Formula  Symmetry  System  Theory  Remark  IP [eV]
ZnO2  Pa-3  (110) surface, 3.4 Å film  DFT-HSE06  -  7.16
GaAlSb2  Pmn21  (100) surface, 17.3 Å film  HSEsol+SOC  -  4.86
GeS₂(010) surface  Fdd2, orthorhombic  9.4 Å film  optB88-vdW  -  6.38
BaAlSnH  -  (112̄0) thin film, about 11 Å thick (on the ordered crystal's own axes), with I for the outermost H  DFT (LDA)  -  4.45
MgHg2Te3  Imm2  (010) surface, 13.8 Å film  DFT (LDA)  -  5.48
SrBe₂PAs(100) surface  I4mm, tetragonal  5.6 Å film  DFT-r2SCAN  doubtful: the cells may differ in a second way, such as a distortion that only some of them made, so their differences needn't come from the stated change  3.91
SiS  -  sheet  DFT (LDA)  -  4.93
BeZnSe₂(010) surface  Pmc2₁, orthorhombic  6.6 Å film  DFT-HSE06  -  6.29
ScTlGeCl₆(112̄0) surface  P312, trigonal  6.7 Å film  DFT-PBEsol  -  6.92
BaAg₂SiSe₂Te₂(110) surface  Fmm2, orthorhombic  3.6 Å film  DFT-HSE06  -  5.76
HfS₂  R3̄m, rhombohedral  2D sheet, 4 layers  DFT (LDA)  -  6.50
Hf2SSe3  P2/m  sheet, 1 layer  DFT-r2SCAN  -  5.97